{"compound": "4H-SiC", "system": "vanadium dopant on a silicon site neighboring a chlorine dopant on a carbon site, 4H polytype, charge +1, spin 3/2, on the quasi-cubic site of C and the quasi-cubic site of Si, about Cs symmetry, nucleus: V with 4 C at 1.98 to 2.43 Å and 1 Cl at 2.35 Å, part of the defect and with the most spin", "method": "hybrid DFT (HSE06)", "remark": "not checked against measurements", "quadrupole coupling eQVzz/h of ⁵¹V [MHz]": -3.86, "field-gradient asymmetry η": 0.10}
{"compound": "zincblende SiGe", "system": "vanadium interstitial defect, an ordered alloy, charge 0, spin 1/2, about C3v symmetry, nucleus: V with 4 Si at 2.42 to 2.53 Å and 6 Ge at 2.78 to 2.85 Å, part of the defect and with the most spin", "method": "DD-PBE0 on HSE06 geometries", "remark": "not checked against measurements; the ground state is unsure", "quadrupole coupling eQVzz/h of ⁵¹V [MHz]": -1.66}